Simulation summary

Q: What does r²SCAN+rVV10 give for a surface Cu atom (bonded to 8 Cu, and to Si and I of the adsorbate; 0.1 Å above the adsorbate-free surface's top heavy atom; one of 2 alike) beside reacted SiH2I2 (split into SiH2 (on Cu) and 2 × I (on Cu)) on bare Cu(100) (coverage 0.99 per nm²) (remark: other products may be lower)?
A: The length of the shortest copper–copper bond is 2.49 Å, the d$_{max}$(Cu–Cu) is 2.65 Å, the distance from surface Cu to the bonded Si atom of the adsorbate is 2.34 Å and the distance from surface Cu to the bonded I atom of the adsorbate is 2.83 Å.